Computed values

1. BaZrBr6 (space group #12): r²SCAN+rVV10 electron mass (at 9° from the normal to the bc plane) 1.4 m_e, electron mass (along b) 1.9 m_e, electron mass (at 9° from c) 2.9 m_e
2. EuBi2 (space group #141): r²SCAN+U mean spins with what they induce (Eu) 7.01 μB
3. PbCuCmSe3 (space group #63): r²SCAN+rVV10 electron density of states mass 2.5 m_e, effective density of conduction states at 300 K 1e+20 per cm³, distance to the next conduction band of its spin 0.05 eV, hole mass 1.6 m_e, hole density of states mass 4.4 m_e, effective density of valence states at 300 K 2.3e+20 per cm³
4. ScPtGe (space group Pnma): DFT-r2SCAN plasma frequency 3.97 eV, rms Fermi velocity 5.39 ×10⁵ m/s, resistivity times mean free path 17.8 ×10⁻¹⁶ Ω m², lowest plasma frequency 3.34 eV, highest plasma frequency 4.89 eV, resistivity times mean free path along best axis 11.4 ×10⁻¹⁶ Ω m²
5. Y2Ir5InSi2 (space group #127): DFT-r2SCAN volume 16.8 Å³/atom
6. RbNa2AuO2 (space group #58): DFT-r2SCAN shear modulus 19.1 GPa, Young's modulus 48.5 GPa, Poisson ratio 0.27, density 5.31 g/cm³, hydrostatic bulk modulus 32.4 GPa, universal anisotropy index 1.6
7. Ti2NbGa3 (space group Cmmm): DFT-r2SCAN absorption of a small sphere in water (400 to 700 nm) 15 μm²/μm³, absorption of a small sphere in water (700 to 1350 nm) 6.3 μm²/μm³
8. NaTl(SeO4)2 (space group #12): DFT-r2SCAN field gradient Vzz (Na) -0.95 ×10²¹ V/m², field gradient's asymmetry (Na) 0.40, quadrupole coupling size (Na) 2.39 MHz, highest NQR line (Na) 1.22 MHz, field gradient Vzz (Tl) -5.19 ×10²¹ V/m², field gradient's asymmetry (Tl) 0.63
9. TiFeNiPt (space group #47): DFT-r2SCAN resistivity times mean free path along worst axis 18.5 ×10⁻¹⁶ Ω m², spin polarisation of current -46 %
10. BaSrZr2O6 (space group #65): DFT-r2SCAN shear modulus 95.7 GPa, Young's modulus 239 GPa, Poisson ratio 0.25, density 5.78 g/cm³, hydrostatic bulk modulus 156 GPa, universal anisotropy index 0.09
11. K3Pb2PaO6 (space group P-3m1): DFT-r2SCAN volume 19.6 Å³/atom
12. K2InTiI6 (space group #1): r²SCAN+U+rVV10 formation energy -1.10 eV/atom